Calculated properties

compound & space group & theory & volume [Å³/atom] \\
\hline
Sc3InN4 & C2/m & DFT-PBE & 12 \\